[HSE06 on r2SCAN geometries] amorphous phase of InGaZnO4 (3 K/ps quench), O atom (bonded to 2 In, 1 Ga and 1 Zn; 3.23 Å from the defect) at interstitial H (charge -1; as a hydroxyl; nearest metals Ga at 2.4 Å, Zn at 2.6 Å, Ga at 2.6 Å, In at 2.7 Å and In at 2.9 Å) (remark: such values missed their lab check; a learned potential made the glass; metals trap two of the electrons, and in HSE06 such forms are almost never as stable as charge +1; includes a lasting rearrangement of the glass): electric quadrupole coupling constant C_Q of the O-17 nucleus = 1.82 MHz
[DFT (r2SCAN)] wurtzite ZnO (space group P63mc), F on O's site next to Sn on Zn's site, charge +1, atom: F with 3 Zn at 2.06 Å and 2 O at 2.64 to 2.65 Å, part of the defect: ground-state q_Bader(F) = -0.82 e
[r2SCAN+rVV10] α-phase Al2O3(0001) surface after hydroxylation, with an areal density of bridging OH of 15.3 nm⁻², reaction O-H* + AlEt3 → O-AlEt2* + C2H6 (first ligand exchange), cell cross-section 1.37 nm² parallel to the surface (remark: this method missed its lab check on barriers; a higher saddle may lie on the way): activation energy from the adsorbed state = 0.66 eV, transition state energy with respect to the isolated reactants = -1.14 eV, reverse barrier from the adsorbed products = 1.53 eV
[PBEsol ΔSCF on r2SCAN+rVV10 geometries] (101) surface of α-cristobalite SiO2 with a single-silanol density of 4.9 nm⁻², surface O atom (bonded to H and Si, and to Zr of the adsorbate; donating an H bond to O; 0.1 Å below the adsorbate-free surface's top heavy atom) beside intact adsorbed ZrCl4, surface concentration Γ = 0.61 nm⁻² (remark: its lab check passed, but had no case like this): O 1s core-electron binding energy (CEBE) from the adsorbate-free substrate's vacuum level on a scale anchored to one measured line = 539.07 eV, ΔBE(O 1s) vs. the substrate peak = 1.13 eV
[rev-vdW-DF2] reaction 6 Al(CH3CH(CH2)CH3)3(g) + Ru(C6H6)(chd)(g) → RuAl6(s) + chd(g) + C6H6(g) + 17/2 CH3CH(CH3)CH3(g) + 19/2 CH3C(CH2)CH3(g) + 1/2 H2(g), chd: 1,3-cyclohexadiene (remark: this method missed its lab check, putting depositions too far uphill): ΔE_el for the reaction = -2.51 eV, Gibbs free energy of reaction at 200 °C and 1 bar partial pressure of each gas = -12.80 eV, Gibbs free energy of reaction at 300 °C and 1 bar partial pressure of each gas = -14.81 eV, Gibbs free energy of reaction at 400 °C and 1 bar partial pressure of each gas = -16.78 eV
[LC-ωPBE-D3(BJ)/SMD//B3LYP-D4] the aqueous cleavage of the Si-O bond of Si(OH)3-OAl(OH)3⁻ (a cluster model of a silicate of Al) by H3PO4, 3 further explicit waters, etchant at 1 mol/L, associative path (remark: this method missed its lab check; the change with temperature is unreliable; the metal has fewer neighbors than in many solids, so may react far more easily than its film; the metal may hold too few waters; forms with a further bridge, which can be much lower, were left out): log10(k_Eyring/s⁻¹) per bond at 80 °C with 1 mol/L etchant = 1.8, log10(k_Eyring/s⁻¹) per bond at 160 °C with 1 mol/L etchant = 2.1
[ωB97M-V//ωB97X-D3(BJ)] gaseous NC4H8, name: the neutral radical of the pyrrolidino ligand: contribution of nitrogen 2p atomic orbitals to the molecular orbital holding the excess electron in the relaxed anion = 74 %, contribution of hydrogen 1s atomic orbitals to the molecular orbital holding the excess electron in the relaxed anion = 15 %, contribution of carbon 2p atomic orbitals to the molecular orbital holding the excess electron in the relaxed anion = 4 %, √⟨r²⟩ of the excess-electron orbital at the anion's equilibrium structure = 1.7 Å
[HISS] 4H-silicon carbide (space group P6_3mc, No. 186), complex of a C vacancy and Mg incorporated on the Si sublattice, on the hexagonal site of C and the quasi-cubic site of Si, magnetic moment 1 μB at charge -1 and 0 μB at charge -2, metastable configuration at charge -1: mass-weighted atomic displacement between the relaxed -1 and -2 charge states = 1.30 amu^½ Å, largest shift in atomic position between the relaxed -1 and -2 charge states = 0.13 Å
[CCSD(T) with measured sublimation enthalpies] reaction Ru(MeCp)2(g) + 17/2 CH3OH(g) → Ru(s) + 17/2 CO(g) + 12 CH4(g): enthalpy change of the reaction at 298 K = -2.96 eV
[LC-ωPBE-D3(BJ)/SMD//B3LYP-D4] aqueous cleavage of the Si-O bond of SiF3-OSO2OH (a cluster model of SiO2 in sulfuric acid) by H3PO4, 3 extra explicit H2O, [etchant] = 1 M, associative pathway (remark: this method missed its lab check): G_rel of the reactant complex (RC) at 25 °C, with the infinitely separated reactants set to zero = -42.1 kJ mol⁻¹, ΔG‡(TS1) vs. separated reactants (Si–O formation, 25 °C) = -32.4 kJ mol⁻¹, Gibbs energy change from the separated reactants to the first intermediate (adduct) at 25 °C = -61.5 kJ mol⁻¹, Gibbs energy of the Si–O bond-forming transition state (TS2) at 25 °C measured from the reactants at infinite separation = -45.7 kJ mol⁻¹, relative Gibbs energy of the adduct INT2 (25 °C, separated reactants as zero) = -73.9 kJ mol⁻¹, ΔG(TS3, Si–O cleavage + H transfer) vs. separated reactants at 25 °C = -37.6 kJ mol⁻¹
[optB88-vdW//rev-vdW-DF2] the reaction CHC* + O* → C2* + OH* on Ni(111) (remark: the same calculation in rev-vdW-DF2 missed its lab check): activation barrier from reactants adsorbed at infinite separation = 1.62 eV
[DFT (r2SCAN)] wurtzite GaN (space group P63mc), interstitial H: Bader charge of the H atom in charge state +1 = 0.25 e, Bader charge of the H atom in charge state -1 = -0.59 e
[r2SCAN+rVV10 on rescaled rev-vdW-DF2 geometries] Pt-doped stepped Mo(321) (one dopant atom on the Mo site 4.0 Å below the surface) (remark: the same calculation in rev-vdW-DF2 missed its lab check on pure metals): energy to replace one molybdenum atom with platinum using the elemental solids as reservoirs = 0.30 eV
[ωB97X-D3(BJ)] gaseous GaCl2(NMe3)⁻, singlet, anion of: dichloro(trimethylamine)gallium: zero-point energy correction = 3.385 eV
[rev-vdW-DF2] H transfer from adsorbed CHNH to the Si/Ti-terminated C54-TiSi2(131) surface (unit cell with a < b < c) to give CNH* and H* (remark: this method missed its lab check): reaction barrier measured from the adsorbed reactant = 0.82 eV
[transition-state theory on r2SCAN+rVV10] clean (110) surface of tungsten, reaction Ru(tmm)(CO)3 → Ru(tmm)(CO)2* + CO* (Ru(tmm)(CO)3 = tricarbonyl(trimethylenemethane)ruthenium) at a full inhibitor layer of trimethoxy(propyl)silane (bound by Si(nPr)(OMe)3 → SiC5H13O2* + CH2O* + ½ H2; 2.0 per nm²), at a gas pressure of 10 Pa, in a 1.48 nm² simulation cell (remark: not checked against measurements; a spectator ligand has slipped on or left its metal; from a constrained structure, not a true saddle; other bonds change too; the inhibitors move aside, over an unknown barrier; the product can fall back, so it assumes a further step that takes 1 s; the top may be a constrained point on the way into the layer; with estimated vibrations): log10 of the net rate per site in s⁻¹ at 150 °C, ignoring competing reactions = -13.1, log10 of the net rate per site in s⁻¹ at 250 °C, ignoring competing reactions = -12.5, log10 of the net rate per site in s⁻¹ at 350 °C, ignoring competing reactions = -13.1
[hybrid DFT (HSE06)] c-boron arsenide, Si incorporated on the As sublattice (remark: not checked against measurements): maximum stable charge state, q_max = 0.00 e, lowest value of q among the stable charge states = -1 e
[DD-r2SCAN] InP (indium(III) phosphide), O in an interstitial position, lowest-energy configuration for each charge state: defect relaxation volume for q = 0 = 13.7 Å³, minimum dE_f/dε over defect orientations for biaxial tensile strain in the (001) plane, charge state 0 = -71 meV/%, upper bound over defect orientations of the formation energy change per unit tensile biaxial strain in the (001) plane, defect charge 0 = -47 meV/%, dE_f/dε for uniaxial stress ∥ [110] (ε > 0 in tension, q = 0, min. over orientations) = -71 meV/%, strain derivative of the defect formation energy for uniaxial stress along [110] (tensile strain positive), charge state 0, maximum over defect orientations = 4 meV/%
[r2SCAN+rVV10//rev-vdW-DF2] Ru(acac)3 adsorbed on Ru/Si-terminated CsCl-type RuSi(110), acac: acetylacetonate (remark: the same calculation in rev-vdW-DF2 missed its lab check on binding energies): adsorption free energy in the harmonic approximation at 200 °C and 10 Pa = 0.45 eV, adsorption free energy in the harmonic approximation at 300 °C and 10 Pa = 0.84 eV, adsorption free energy in the harmonic approximation at 400 °C and 10 Pa = 1.23 eV
[LAK + Landauer transport] the Σ3 (11 11 -7)/(-1 -1 17)[1-10] asymmetric tilt grain boundary in fcc Cu (remark: the same calculation in r2SCAN missed its lab check): Sharvin-corrected specific resistance = 0.122 fΩ m², electron reflection coefficient R (mean), (11 11 -7) side incidence = 12.7 %, electron reflection coefficient R (mean), (-1 -1 17) side incidence = 11.4 %, Landauer conductance per unit cross-sectional area = 0.9833 ×10¹⁵ S/m²
[transition-state theory on ωB97M-V//r2SCAN+rVV10] hydroxylated m-ZrO2(-111) with 4.5 bridging OH groups per nm², reaction O-Zr(NMe2)3* → O-Zr(NMe2)(NMeCH2)* + HNMe2 (hydrogen transfer between ligands; following O-H* + Zr(NMe2)4 → O-Zr(NMe2)3* + HNMe2; the grafted Zr is bonded to two O of the surface), cell cross-section 1.33 nm² parallel to the surface (remark: not checked against measurements; the products lie above the transition state): common logarithm of the reaction rate constant over the barrier (s⁻¹) at T = 100 °C = -9.8, common logarithm of the reaction rate constant over the barrier (s⁻¹) at T = 200 °C = -5.1, common logarithm of the reaction rate constant over the barrier (s⁻¹) at T = 300 °C = -2.0, common logarithm of the reaction rate constant over the barrier (s⁻¹) at T = 400 °C = 0.2
[ωB97M-V//PBE0-D3(BJ)] the gas-phase reaction GeMe3(StBu) → GeMe3(SH) + Me2C=CH2 (remark: not checked against measurements): ΔH‡ (298 K), one step = 241.7 kJ mol⁻¹, Gibbs activation energy of the one-step reaction at 298 K and 1 bar = 235 kJ mol⁻¹, Gibbs activation energy of the one-step reaction at 500 K and 1 bar = 232 kJ mol⁻¹, Gibbs activation energy of the one-step reaction at 700 K and 1 bar = 230 kJ mol⁻¹
[r2SCAN+rVV10] β-Si3N4(0001) with 6.0 NH2 and 6.0 NH per nm², band of the antisymmetric Si-N stretch of NH bonded to two Si (one mode per cell) at the reacting site before the step N-H* + Hf(NEtMe)4 → N-Hf(NEtMe)3* + HNEtMe, 1.5 nm² cell (remark: such values missed their lab check in r2SCAN+rVV10; less sure, as it couples to atoms that were held): harmonic frequency ω = 947 cm⁻¹
[RPBE//rev-vdW-DF2] the reaction Al(CH3)2* + CuI* → Al(CH3)2I* + Cu* on Al-terminated θ-CuAl2(001) (remark: this method puts whole depositions too far uphill; the surface itself rearranges): reaction energy for separately adsorbed reactants and products = 0.06 eV